First-principles data

gaseous Pt(CH3CH(CH3)O)(acac), acac: acetylacetonate / ωB97X-D3(BJ) (remark: a species has a lower, rearranged form) / electric dipole moment: 3.48 D
gaseous TaCp2Cl3 / ωB97X-D3(BJ) / electric dipole moment: 6.91 D
gaseous RuO(CH2CHCHCH2)(CO)2 / ωB97X-D3(BJ) / electric dipole moment: 4.26 D
gaseous Ru(SiH3)2(cod)(CO)2, cod: 1,5-cyclooctadiene / ωB97X-D3(BJ) / electric dipole moment: 5.45 D
gaseous PCl2(hmds), name: (bis(trimethylsilyl)amino)dichlorophosphine / ωB97M-V without VV10//ωB97X-D3(BJ) / electric dipole moment: 3.35 D
gaseous FeMn2(CO)14, from the crystalline phase in C2/m with Z_prim = 2 / rev-vdW-DF2 / electric dipole moment: 0.00 D / smallest harmonic vibrational wavenumber ν̃_min: 30 cm^-1 / mean Mn–C bond distance: 1.832 angstrom / mean Fe–C bond distance: 1.795 angstrom / mean Fe–Mn bond distance: 2.821 angstrom
gaseous Cu(hfac)2, name: bis(hexafluoroacetylacetonato)copper / ωB97M-V without VV10//ωB97X-D3(BJ) / electric dipole moment: 0.00 D
gaseous ScCl2(NiPr2), name: dichloro(diisopropylamido)scandium / ωB97M-V without VV10//ωB97X-D3(BJ) / electric dipole moment: 4.53 D
gaseous Ga(CH3O)3 / ωB97X-D3(BJ) / electric dipole moment: 0.00 D
gaseous MoO2(CH3S)Br / ωB97X-D3(BJ) / electric dipole moment: 3.21 D
gaseous Ni(CH3N(CH3)NH)(tmeda)Cl, tmeda: tetramethylethylenediamine / ωB97X-D3(BJ) (remark: a ground state's spin is unsure) / electric dipole moment: 6.57 D
gaseous Cu(C10H12NO)2 (C10H12NO has SMILES CC(C)N=c1cccccc1[O-]), from the crystal, s.g. P41212, 4 f.u./primitive cell / rev-vdW-DF2 / electric dipole moment: 0.58 D / smallest harmonic vibrational wavenumber ν̃_min: 22 cm^-1 / mean Cu–O bond distance: 1.957 angstrom / mean Cu–N bond distance: 1.938 angstrom
gaseous Nb(CH3)(CO)4 / ωB97X-D3(BJ) / electric dipole moment: 3.15 D
gaseous ZrH2Cl2 / ωB97X-D3(BJ) / electric dipole moment: 0.38 D
gaseous CrO2(NH2NH)Cl / ωB97X-D3(BJ) / electric dipole moment: 6.26 D
gaseous Pt(OH)2F4 / ωB97X-D3(BJ) / electric dipole moment: 3.23 D
gaseous Bi(C5H9O)3 (C5H9O has SMILES CC(C)=CC[O-]), from the crystalline phase in P21/c with Z_prim = 4 / rev-vdW-DF2 (remark: the crystal's bond lengths may be wrong, to judge by measurements) / electric dipole moment: 4.12 D / mean Bi–O bond distance: 2.108 angstrom
gaseous As(NH2)(OtBu)2, name: aminobis(tert-butoxy)arsine / ωB97M-V without VV10//ωB97X-D3(BJ) / electric dipole moment: 1.14 D
gaseous Zr(OMe)4(NCMe), name: (acetonitrile)tetramethoxozirconium / ωB97M-V without VV10//ωB97X-D3(BJ) / electric dipole moment: 7.47 D
gaseous CrO2(OEt)2, name: diethoxodioxochromium / ωB97M-V without VV10//ωB97X-D3(BJ) / electric dipole moment: 3.32 D
gaseous Mo(OH)Cl3I / ωB97X-D3(BJ) / electric dipole moment: 1.00 D
gaseous Si(OH)3(cyclo[C(CH2CH3)CHCHCHCH]) / ωB97X-D3(BJ) / electric dipole moment: 0.79 D
gaseous Cu(hfac)(NH2)2, hfac: hexafluoroacetylacetonate / ωB97X-D3(BJ) / electric dipole moment: 0.43 D
gaseous GeH(CH3)3 / ωB97X-D3(BJ) / electric dipole moment: 0.56 D